DFT results

rev-vdW-DF2 gives solid Ti(C7H7)(C5H4Me) (C7H7 has SMILES C1=CC=C[CH-]C=C1) (molecular crystal, space group P21/c, 4 formula units per primitive cell, hypothetical packing copied from the Zr analogue) (remark: this method missed its lab check on differences between like compounds; melting and decomposition are ignored; this method overstates metal-organics' vapor pressures, on average over tenfold; a very soft mode may overstate the entropy and pressure; this functional's sublimation energies depend on the pseudopotentials) a log₁₀[p_vap(25 °C)/Pa] of -1.7, a log₁₀[p_vap(50 °C)/Pa] of -0.4, a log₁₀[p_vap(100 °C)/Pa] of 1.8, a log₁₀[p_vap(150 °C)/Pa] of 3.4 and a T_sub at a vapor pressure of 1 Torr of 384 K. r2SCAN+rVV10//rev-vdW-DF2 gives solid Ti2(C6H18N4Si)2(NMe2)4 (C6H18N4Si has SMILES CN(C)[Si]([N-2])(N(C)C)N(C)C) (crystalline molecular solid, P-1 symmetry, primitive-cell Z = 1) (remark: the same calculation in rev-vdW-DF2 missed its lab check on differences between like compounds; melting and decomposition are ignored) a log₁₀[p_vap(25 °C)/Pa] of -10.8, a log₁₀[p_vap(150 °C)/Pa] of -1.8, a log₁₀[p_vap(200 °C)/Pa] of 0.5, a log₁₀[p_vap(250 °C)/Pa] of 2.3 and a T_sub at a vapor pressure of 1 Torr of 517 K. PBE0-D4//rev-vdW-DF2 predicts that solid Ga2(C7H13N2)2(Me)4 (C7H13N2 has SMILES CC(C)[N-]C1=NCCC1) (hypothetical molecular crystal, P21/c, primitive cell containing 2 f.u., structure prototype: the Al analog) (remark: the same calculation in rev-vdW-DF2 missed its lab check on differences between like compounds; melting and decomposition are ignored; this method overstates metal-organics' vapor pressures, on average over tenfold) has a log₁₀[p_vap(25 °C)/Pa] of -0.6, a log₁₀[p_vap(75 °C)/Pa] of 2.2, a log₁₀[p_vap(125 °C)/Pa] of 4.2 and a T_sub at a vapor pressure of 1 Torr of 347 K. r2SCAN-D4//rev-vdW-DF2 gives solid Ru(C5H4Me)(CO)2Cl (molecular crystal, space group P21/c, 4 formula units per primitive cell) (remark: the same calculation in rev-vdW-DF2 missed its lab check on differences between like compounds; melting and decomposition are ignored; this method overstates metal-organics' vapor pressures, on average over tenfold) a log₁₀[p_vap(25 °C)/Pa] of -0.6, a log₁₀[p_vap(50 °C)/Pa] of 0.7, a log₁₀[p_vap(100 °C)/Pa] of 2.6, a log₁₀[p_vap(150 °C)/Pa] of 4.1 and a T_sub at a vapor pressure of 1 Torr of 358 K. PBE0-D4//rev-vdW-DF2 gives solid Nb(C9H20N3)(NMe2)4 (C9H20N3 has SMILES CCN=C([N-]C(C)(C)C)N(C)C) (molecular crystal, space group P21/c, 4 formula units per primitive cell, hypothetical packing copied from the Ta analogue) (remark: the same calculation in rev-vdW-DF2 missed its lab check on differences between like compounds; melting and decomposition are ignored; this method overstates metal-organics' vapor pressures, on average over tenfold) a log₁₀[p_vap(25 °C)/Pa] of -0.1, a log₁₀[p_vap(125 °C)/Pa] of 4.1, a log₁₀[p_vap(175 °C)/Pa] of 5.5, a log₁₀[p_vap(225 °C)/Pa] of 6.5 and a T_sub at a vapor pressure of 1 Torr of 344 K. r2SCAN+rVV10//rev-vdW-DF2 predicts that crystalline SnBr4 (molecular crystal, space group P21/c, Z = 4 in the primitive cell) (remark: the same calculation in rev-vdW-DF2 missed its lab check on differences between like compounds; melting and decomposition are ignored) has a log₁₀[p_vap(-25 °C)/Pa] of 0.7, a log₁₀[p_vap(25 °C)/Pa] of 2.8, a log₁₀[p_vap(75 °C)/Pa] of 4.3 and a T_sub at a vapor pressure of 1 Torr of 280 K. PBE0-D4//rev-vdW-DF2 gives crystalline Mn(CO)4(NO) (molecular crystal, space group C2/c, Z = 2 in the primitive cell) (remark: the same calculation in rev-vdW-DF2 missed its lab check on differences between like compounds; melting and decomposition are ignored; this method overstates metal-organics' vapor pressures, on average over tenfold; the crystal's bond lengths may be wrong, to judge by measurements) a log₁₀[p_vap(-125 °C)/Pa] of -5.3, a log₁₀[p_vap(-75 °C)/Pa] of -0.1, a log₁₀[p_vap(-25 °C)/Pa] of 3.0, a log₁₀[p_vap(25 °C)/Pa] of 5.0 and a T_sub at a vapor pressure of 1 Torr of 232 K. rev-vdW-DF2 predicts that solid W(C5H5)(CO)3H (molecular crystal, space group P21/c, 4 formula units per primitive cell) (remark: this method missed its lab check on differences between like compounds; melting and decomposition are ignored; this method overstates metal-organics' vapor pressures, on average over tenfold; this functional's sublimation energies depend on the pseudopotentials) has a log₁₀[p_vap(25 °C)/Pa] of 0.4, a log₁₀[p_vap(75 °C)/Pa] of 2.6, a log₁₀[p_vap(125 °C)/Pa] of 4.2 and a T_sub at a vapor pressure of 1 Torr of 336 K. PBE0-D4//rev-vdW-DF2 gives solid Al(thf)Br3 (molecular crystal, space group P21, an ordered model of a disordered crystal) (remark: the same calculation in rev-vdW-DF2 missed its lab check on differences between like compounds; melting and decomposition are ignored; this method overstates metal-organics' vapor pressures, on average over tenfold) a log₁₀[p_vap(25 °C)/Pa] of -2.1, a log₁₀[p_vap(75 °C)/Pa] of 0.4, a log₁₀[p_vap(125 °C)/Pa] of 2.3, a log₁₀[p_vap(175 °C)/Pa] of 3.7 and a T_sub at a vapor pressure of 1 Torr of 393 K. PBE0-D4//rev-vdW-DF2 predicts that solid Zn2(C8H18NO)2(Et)2 (C8H18NO has SMILES CC(CC(C)(C)[O-])N(C)C) (crystalline molecular solid, P-1 symmetry, primitive-cell Z = 1) (remark: the same calculation in rev-vdW-DF2 missed its lab check on differences between like compounds; melting and decomposition are ignored; this method overstates metal-organics' vapor pressures, on average over tenfold) has a log₁₀[p_vap(25 °C)/Pa] of -1.8, a log₁₀[p_vap(125 °C)/Pa] of 3.1, a log₁₀[p_vap(175 °C)/Pa] of 4.8, a log₁₀[p_vap(225 °C)/Pa] of 6.1 and a T_sub at a vapor pressure of 1 Torr of 372 K. r2SCAN-D4//rev-vdW-DF2 gives solid Ga(C4H10O)Cl3 (SMILES of C4H10O: CCOCC) (hypothetical molecular crystal, P21/c, primitive cell containing 4 f.u., structure prototype: the Al analog) (remark: the same calculation in rev-vdW-DF2 missed its lab check on differences between like compounds; melting and decomposition are ignored; this method overstates metal-organics' vapor pressures, on average over tenfold) a log₁₀[p_vap(25 °C)/Pa] of 1.1, a log₁₀[p_vap(75 °C)/Pa] of 3.2, a log₁₀[p_vap(125 °C)/Pa] of 4.7 and a T_sub at a vapor pressure of 1 Torr of 321 K. r2SCAN-D4//rev-vdW-DF2 predicts that solid Zr2(thd)2(OiPr)6 (molecular crystal, space group P-1, 1 formula unit per primitive cell, an ordered model of a disordered crystal) (remark: the same calculation in rev-vdW-DF2 missed its lab check on differences between like compounds; melting and decomposition are ignored; this method overstates metal-organics' vapor pressures, on average over tenfold; a very soft mode may overstate the entropy and pressure) has a log₁₀[p_vap(25 °C)/Pa] of -6.5, a log₁₀[p_vap(150 °C)/Pa] of 2.0, a log₁₀[p_vap(200 °C)/Pa] of 4.1, a log₁₀[p_vap(250 °C)/Pa] of 5.9 and a T_sub at a vapor pressure of 1 Torr of 426 K. rev-vdW-DF2 gives crystalline ZnCl2 (framework structure, space group Pna21, 4 formula units per primitive cell) (remark: this method missed its lab check on differences between like compounds; melting and decomposition are ignored; this functional's sublimation energies depend on the pseudopotentials) a log₁₀[p_vap(25 °C)/Pa] of -8.6, a log₁₀[p_vap(250 °C)/Pa] of 0.9, a log₁₀[p_vap(300 °C)/Pa] of 2.0, a log₁₀[p_vap(350 °C)/Pa] of 2.9 and a T_sub at a vapor pressure of 1 Torr of 582 K. r2SCAN+rVV10//rev-vdW-DF2 predicts that crystalline RhF6 (molecular crystal, space group Pnma, 4 formula units per primitive cell, hypothetical packing copied from the Ir analogue) (remark: the same calculation in rev-vdW-DF2 missed its lab check on differences between like compounds; melting and decomposition are ignored) has a log₁₀[p_vap(-150 °C)/Pa] of -9.0, a log₁₀[p_vap(-100 °C)/Pa] of -2.6, a log₁₀[p_vap(-50 °C)/Pa] of 0.9, a log₁₀[p_vap(25 °C)/Pa] of 3.9 and a T_sub at a vapor pressure of 1 Torr of 248 K. r2SCAN-D4//rev-vdW-DF2 predicts that solid Li8(OtBu)8 (crystalline molecular solid, I-4 symmetry, primitive-cell Z = 1) (remark: the same calculation in rev-vdW-DF2 missed its lab check on differences between like compounds; melting and decomposition are ignored; this method overstates metal-organics' vapor pressures, on average over tenfold; the crystal's structure is less sure, from a coarse mesh) has a log₁₀[p_vap(25 °C)/Pa] of -6.3, a log₁₀[p_vap(200 °C)/Pa] of 3.2, a log₁₀[p_vap(250 °C)/Pa] of 4.7, a log₁₀[p_vap(300 °C)/Pa] of 6.0 and a T_sub at a vapor pressure of 1 Torr of 444 K. PBE0-D4//rev-vdW-DF2 gives crystalline Yb(C5H5)3 (molecular crystal, P212121, Z = 4 (primitive cell)) (remark: the same calculation in rev-vdW-DF2 missed its lab check on differences between like compounds; melting and decomposition are ignored; this method overstates metal-organics' vapor pressures, on average over tenfold) a log₁₀[p_vap(25 °C)/Pa] of -1.7, a log₁₀[p_vap(125 °C)/Pa] of 2.6, a log₁₀[p_vap(175 °C)/Pa] of 4.0, a log₁₀[p_vap(225 °C)/Pa] of 5.1 and a T_sub at a vapor pressure of 1 Torr of 384 K. r2SCAN-D4//rev-vdW-DF2 gives solid CH3NOSi (SMILES O=C=N[SiH3]) (molecular solid, orthorhombic Pnma, 4 formula units per unit cell) (remark: the same calculation in rev-vdW-DF2 missed its lab check on differences between like compounds; melting and decomposition are ignored; a very soft mode may overstate the entropy and pressure) a log₁₀[p_vap(-150 °C)/Pa] of -3.3, a log₁₀[p_vap(-100 °C)/Pa] of 1.9, a log₁₀[p_vap(-50 °C)/Pa] of 4.8, a log₁₀[p_vap(25 °C)/Pa] of 7.2 and a T_sub at a vapor pressure of 1 Torr of 176 K. PBE0-D4//rev-vdW-DF2 predicts that solid Si2H6O (SMILES [SiH3]O[SiH3]) (molecular crystal, P212121, Z = 4 (primitive cell)) (remark: the same calculation in rev-vdW-DF2 missed its lab check on differences between like compounds; melting and decomposition are ignored) has a log₁₀[p_vap(-150 °C)/Pa] of -4.0, a log₁₀[p_vap(-100 °C)/Pa] of 1.4, a log₁₀[p_vap(-50 °C)/Pa] of 4.3, a log₁₀[p_vap(25 °C)/Pa] of 6.8 and a T_sub at a vapor pressure of 1 Torr of 183 K. rev-vdW-DF2 predicts that solid Co(C6H12N3S2)3 (C6H12N3S2 has SMILES CN(C)C(=S)N=C([S-])N(C)C) (molecular crystal, space group Pca21, 4 formula units per primitive cell) (remark: this method missed its lab check on differences between like compounds; melting and decomposition are ignored; this method overstates metal-organics' vapor pressures, on average over tenfold; a very soft mode may overstate the entropy and pressure; this functional's sublimation energies depend on the pseudopotentials) has a log₁₀[p_vap(25 °C)/Pa] of -19.0, a log₁₀[p_vap(300 °C)/Pa] of 0.3, a log₁₀[p_vap(350 °C)/Pa] of 1.9, a log₁₀[p_vap(400 °C)/Pa] of 3.3 and a T_sub at a vapor pressure of 1 Torr of 630 K. r2SCAN+rVV10//rev-vdW-DF2 gives crystalline Ta2Cl10 (molecular crystal, space group C2/m, Z = 3 in the primitive cell) (remark: the same calculation in rev-vdW-DF2 missed its lab check on differences between like compounds; melting and decomposition are ignored) a log₁₀[p_vap(25 °C)/Pa] of -0.1, a log₁₀[p_vap(75 °C)/Pa] of 2.1, a log₁₀[p_vap(125 °C)/Pa] of 3.7 and a T_sub at a vapor pressure of 1 Torr of 350 K. r2SCAN+rVV10//rev-vdW-DF2 predicts that solid Al2(NEt2)2H4 (molecular crystal, space group P21/c, Z = 2 in the primitive cell) (remark: the same calculation in rev-vdW-DF2 missed its lab check on differences between like compounds; melting and decomposition are ignored; a very soft mode may overstate the entropy and pressure) has a log₁₀[p_vap(25 °C)/Pa] of -0.1, a log₁₀[p_vap(50 °C)/Pa] of 1.1, a log₁₀[p_vap(100 °C)/Pa] of 3.1, a log₁₀[p_vap(150 °C)/Pa] of 4.5 and a T_sub at a vapor pressure of 1 Torr of 347 K. rev-vdW-DF2 gives solid C4H9F3Si (SMILES C[Si](C)(C)C(F)(F)F) (molecular crystal, space group P21/m, Z = 2 in the primitive cell) (remark: this method missed its lab check on differences between like compounds; melting and decomposition are ignored; this functional's sublimation energies depend on the pseudopotentials) a log₁₀[p_vap(-100 °C)/Pa] of -1.4, a log₁₀[p_vap(-50 °C)/Pa] of 2.1, a log₁₀[p_vap(0 °C)/Pa] of 4.3, a log₁₀[p_vap(25 °C)/Pa] of 5.1 and a T_sub at a vapor pressure of 1 Torr of 223 K. PBE0-D4//rev-vdW-DF2 gives solid Cu2(C10H21N2)2 (C10H21N2 has SMILES CCC(C)N=C(C)[N-]C(C)CC) (molecular crystal in C2/c with Z = 2 in the primitive cell, ordered approximant of a disordered structure) (remark: the same calculation in rev-vdW-DF2 missed its lab check on differences between like compounds; melting and decomposition are ignored; this method overstates metal-organics' vapor pressures, on average over tenfold; the crystal's structure is less sure, from a coarse mesh; a very soft mode may overstate the entropy and pressure) a log₁₀[p_vap(25 °C)/Pa] of -2.0, a log₁₀[p_vap(125 °C)/Pa] of 3.0, a log₁₀[p_vap(175 °C)/Pa] of 4.7, a log₁₀[p_vap(225 °C)/Pa] of 6.0 and a T_sub at a vapor pressure of 1 Torr of 376 K. r2SCAN+rVV10//rev-vdW-DF2 gives solid C10H32Si6 (SMILES C[SiH]1[Si](C)(C)[Si](C)(C)[SiH](C)[Si](C)(C)[Si]1(C)C) (molecular crystal, space group P21/c, 2 formula units per primitive cell) (remark: the same calculation in rev-vdW-DF2 missed its lab check on differences between like compounds; melting and decomposition are ignored) a log₁₀[p_vap(25 °C)/Pa] of -0.7, a log₁₀[p_vap(50 °C)/Pa] of 0.7, a log₁₀[p_vap(100 °C)/Pa] of 2.9, a log₁₀[p_vap(150 °C)/Pa] of 4.5 and a T_sub at a vapor pressure of 1 Torr of 355 K. r2SCAN+rVV10//rev-vdW-DF2 predicts that solid C6H18SSi2 (SMILES C[Si](C)(C)S[Si](C)(C)C) (molecular crystal, space group C2/c, 2 formula units per primitive cell) (remark: the same calculation in rev-vdW-DF2 missed its lab check on differences between like compounds; melting and decomposition are ignored) has a log₁₀[p_vap(-25 °C)/Pa] of 0.8, a log₁₀[p_vap(25 °C)/Pa] of 3.3, a log₁₀[p_vap(75 °C)/Pa] of 5.1 and a T_sub at a vapor pressure of 1 Torr of 272 K. r2SCAN+rVV10//rev-vdW-DF2 predicts that solid Cu2(C10H19N2)2 (C10H19N2 has SMILES CC(C)(C)N=C1CCC(C)(C)[N-]1) (molecular crystal, space group P21/c, 2 formula units per primitive cell) (remark: the same calculation in rev-vdW-DF2 missed its lab check on differences between like compounds; melting and decomposition are ignored; a very soft mode may overstate the entropy and pressure) has a log₁₀[p_vap(25 °C)/Pa] of -10.3, a log₁₀[p_vap(200 °C)/Pa] of 0.0, a log₁₀[p_vap(250 °C)/Pa] of 1.6, a log₁₀[p_vap(300 °C)/Pa] of 3.0 and a T_sub at a vapor pressure of 1 Torr of 541 K. rev-vdW-DF2 gives solid Ga(C4H11N)(Me)Cl2 (C4H11N has SMILES CC(C)(C)N) (molecular crystal, space group P212121, 4 formula units per primitive cell, hypothetical packing copied from the Al analogue) (remark: this method missed its lab check on differences between like compounds; melting and decomposition are ignored; this method overstates metal-organics' vapor pressures, on average over tenfold; this functional's sublimation energies depend on the pseudopotentials) a log₁₀[p_vap(25 °C)/Pa] of -3.4, a log₁₀[p_vap(100 °C)/Pa] of 0.5, a log₁₀[p_vap(150 °C)/Pa] of 2.4, a log₁₀[p_vap(200 °C)/Pa] of 3.8 and a T_sub at a vapor pressure of 1 Torr of 416 K. PBE0-D4//rev-vdW-DF2 predicts that solid Si6Cl12 (SMILES Cl[Si]1(Cl)[Si](Cl)(Cl)[Si](Cl)(Cl)[Si](Cl)(Cl)[Si](Cl)(Cl)[Si]1(Cl)Cl) (molecular crystal, space group C2/c, Z = 2 in the primitive cell) (remark: the same calculation in rev-vdW-DF2 missed its lab check on differences between like compounds; melting and decomposition are ignored) has a log₁₀[p_vap(25 °C)/Pa] of -2.9, a log₁₀[p_vap(75 °C)/Pa] of -0.2, a log₁₀[p_vap(125 °C)/Pa] of 1.8, a log₁₀[p_vap(175 °C)/Pa] of 3.3 and a T_sub at a vapor pressure of 1 Torr of 409 K. r2SCAN-D4//rev-vdW-DF2 predicts that crystalline Mo4F20 (crystalline molecular solid, C2/m symmetry, primitive-cell Z = 1) (remark: the same calculation in rev-vdW-DF2 missed its lab check on differences between like compounds; melting and decomposition are ignored; the crystal's vibrations may need more k-points; a very soft mode may overstate the entropy and pressure) has a log₁₀[p_vap(-75 °C)/Pa] of -9.1, a log₁₀[p_vap(-25 °C)/Pa] of -3.3, a log₁₀[p_vap(25 °C)/Pa] of 0.5 and a T_sub at a vapor pressure of 1 Torr of 326 K. rev-vdW-DF2 predicts that solid Ga(hfac)3 (molecular crystal, space group P21/c, 4 formula units per primitive cell, hypothetical packing copied from the Cr analogue) (remark: this method missed its lab check on differences between like compounds; melting and decomposition are ignored; this method overstates metal-organics' vapor pressures, on average over tenfold; a very soft mode may overstate the entropy and pressure; this functional's sublimation energies depend on the pseudopotentials) has a log₁₀[p_vap(0 °C)/Pa] of -0.9, a log₁₀[p_vap(25 °C)/Pa] of 1.0, a log₁₀[p_vap(50 °C)/Pa] of 2.6, a log₁₀[p_vap(100 °C)/Pa] of 5.1 and a T_sub at a vapor pressure of 1 Torr of 316 K. r2SCAN+rVV10//rev-vdW-DF2 gives solid TiBr4 (molecular crystal, space group Pa-3, 8 formula units per primitive cell) (remark: the same calculation in rev-vdW-DF2 missed its lab check on differences between like compounds; melting and decomposition are ignored) a log₁₀[p_vap(-50 °C)/Pa] of -0.2, a log₁₀[p_vap(0 °C)/Pa] of 2.3, a log₁₀[p_vap(25 °C)/Pa] of 3.2, a log₁₀[p_vap(50 °C)/Pa] of 4.0 and a T_sub at a vapor pressure of 1 Torr of 269 K. r2SCAN-D4//rev-vdW-DF2 gives solid Ga2(C8H15N2)2(Et)4 (C8H15N2 has SMILES CCC(C)N=C1CCC[N-]1) (molecular crystal, space group P21/c, 2 formula units per primitive cell, hypothetical packing copied from the Al analogue) (remark: the same calculation in rev-vdW-DF2 missed its lab check on differences between like compounds; melting and decomposition are ignored; this method overstates metal-organics' vapor pressures, on average over tenfold) a log₁₀[p_vap(25 °C)/Pa] of -1.7, a log₁₀[p_vap(75 °C)/Pa] of 1.2, a log₁₀[p_vap(125 °C)/Pa] of 3.3, a log₁₀[p_vap(175 °C)/Pa] of 5.0 and a T_sub at a vapor pressure of 1 Torr of 368 K.